Calculations on neutral antisite Sc on the Zn sublattice in ScZn2Ga in No. 123 (32-atom cell, from the pure elements) with r2SCAN yield a formation energy of 0.2 eV.
Calculations on neutral antisite Pb on the Sr sublattice in Sr4PbSe5 in No. 87 (30-atom cell) with HSE06 yield a mean outward shift of the defect site's first shell of neighbours of -0.004 Å and a largest shift of a host atom of 0.020 Å.
With PBEsol, we obtain for Hf6MnVN2 in No. 38 a bulk modulus of 171 GPa.
Calculations on a (10-10)-oriented surface of BaRh2In in No. 194 (4.0 Å film) with HISS yield a calculated band gap of 0.0 eV.
Calculations on Sn incorporated on the Bi sublattice in Y4Bi3 in No. 220 (1 in 12) with PBEsol yield a substitution energy of 0.0 eV.
Calculations on Ga3PAs2 in C222 with HSE06 yield a calculated widest gap near the Fermi level of 1.821 eV and a calculated gap between filled and empty levels of 1.821 eV.
With HSE12+SOC, we obtain for the (010) surface of LaO2 in Immm (13.2 Å film) a calculated smallest direct gap of 5.171 eV.
Calculations on neutral antisite In on the Ti sublattice in TiIr2In in No. 139 (32-atom cell) with r2SCAN (remark: doubtful: the average over energy may be far from the value at the Fermi level itself, and can even change the other way) yield a density of states within about 0.4 eV of the Fermi level of 0.284 states/eV per atom.
Calculations on a neutral Ba vacancy in BaCaMg in I4mm (27-atom cell) with r2SCAN+rVV10 yield a density of states within about 0.4 eV of the Fermi level of 1.032 states/eV per atom.
With HISS, we obtain for Mg2La3In in No. 123 a density of states within about 0.2 eV of the Fermi level of 0.957 states/eV per atom.
With r2SCAN, we obtain for a 2D sheet of MnNi2S6 in No. 12 (2 layers) an ionization energy of 5.9 eV.
With MS-B86bl, we obtain for Hf5ZrB3N2 in No. 1 (remark: doubtful: it includes the strain energy of another functional's geometry) an energy of mixing from Zr6B3N2 and Hf6B3N2 in the C2/m structure of 0.647 meV/atom.
Measurements on MnCo2Si (Fm-3m) find an ordered moment of 3.57 μB (Heusler, for Mn). Calculations on Heusler MnCo2Si with r2SCAN yield a density of states within about 0.4 eV of the Fermi level of 0.308 states/eV per atom, a spin polarisation near the Fermi level of 84.35 % and a largest spin moment on one atom of 3.169 μB.
Calculations on a (0001)-oriented surface of Ca3Sn in No. 194 (8.3 Å film) with optB88-vdW yield a calculated band gap of 0.0 eV.
With r2SCAN, we obtain for Na substituting for Ni (14-fold site) in Ti3Ni4 in R-3 (1 in 16) a substitution energy of 2.7 eV.
Calculations on a (100)-oriented surface of NaPdTl2F6 in No. 139 (5.9 Å film) with r2SCAN+SOC yield a calculated band gap of 0.0 eV.
Calculations on Cr substituting for As in Cu3AsSe4 in I-42m (1 in 4) with r2SCAN+rVV10 (remark: doubtful: it includes the strain energy of another functional's geometry) yield a substitution energy of -1.1 eV.
Calculations on Al incorporated on the Cr sublattice (site 1 of 2) in Cr4BiSe8 in No. 166 (1 in 8) with PBEsol+DMFT yield a largest lasting moment of a d shell in the paramagnet of 3.173 μB and a largest instantaneous moment of a d shell of 3.411 μB.
Calculations on As substituting for Se in MnFe3Se4 in P-42m (1 in 16) with r2SCAN (remark: doubtful: the cells may be in different spin or electronic states, so their differences needn't come from the stated change) yield a density of states within about 0.4 eV of the Fermi level of 0.496 states/eV per atom, a spin polarisation near the Fermi level of 20.81 % and a net spin moment of the cell of 0.624 μB.
Calculations on a (110)-oriented surface of Y2SbTe in No. 123 (9.2 Å film) with r2SCAN (remark: doubtful) yield a density of states within about 0.2 eV of the Fermi level of 0.366 states/eV per atom.
With BEEF-vdW, we obtain for a (10-11)-oriented surface of nickel in No. 166 (10.5 Å film) a net magnetic moment of 0.6 μB/atom.
With MACE-MPA-0 (machine-learned potential), we obtain for Mg4NiCu in No. 124 a volume of 18 Å³/atom.
With PBEsol, we obtain for vanadium incorporated on the Nb sublattice in TaNb2Mo3 in No. 123 (1 in 8) a density of states within about 0.4 eV of the Fermi level of 0.719 states/eV per atom.
With PBEsol, we obtain for Hf4AlP in No. 124 a bulk modulus of 137 GPa.